First-principles data

DFT (PBEsol) gives YGaIn4N6 in P-3m1, #164 an electron effective mass of 0.10 electron masses. WC gives TiPt3 in Cmmm, #65 (with -0.5% equibiaxial strain applied parallel to (110)) a density of states within about 0.4 eV of the Fermi level of 0.565 states/eV per atom. DFT (PBEsol) predicts that Fe substituting for Cu in MgCu2O3 in Pmmn (12.5% Fe) has a lattice constant a of 4.082 Å, a lattice constant b of 9.353 Å, a lattice constant c of 3.151 Å, a mean distance from the doped site to its 4 nearest neighbours of 1.863 Å and a change in volume per atom of 0.954 %. Experimentally, Te (P3121) has a work function of 4.7 eV (contact potential). PBE+D3(BJ) gives the (10-11) surface of trigonal Te in P3121 (14.8 Å film) a work function of 5.16 eV. PET-OMat-S+D3(BJ) (machine-learned potential) gives Ga2AlAsSb2 in Imm2, #44 a lowest optical phonon at the zone centre (negative if imaginary) of 51.02 cm⁻¹. SevenNet-l3i5 (machine-learned potential) predicts that HfMoN2 in P-6m2, #187 has a shear modulus (Hill average) of 106.4 GPa, a Young's modulus (Hill average) of 291.7 GPa, an elastic constant C11 of 487.3 GPa, an elastic constant C12 of 302.0 GPa, an elastic constant C13 of 315.5 GPa and an elastic constant C33 of 550.2 GPa. In experiments on ZrCuSiAs (P4/nmm), a = 3.674, c = 9.571 Å (ZrCuSiAs type). DFT (PBEsol) predicts that ZrCuSiAs in P4/nmm, #129 has a lattice constant a of 3.639 Å, a lattice constant c of 9.515 Å, a density of 6.792 g/cm³, a mean distance to the nearest neighbour of 2.574 Å and a shortest distance between two atoms of 2.495 Å. DFT (PBEsol) predicts that the In2GaP3 (010) surface in Imm2, #44 (film 18.2 angstroms in thickness) has a surface energy of 0.72 J/m².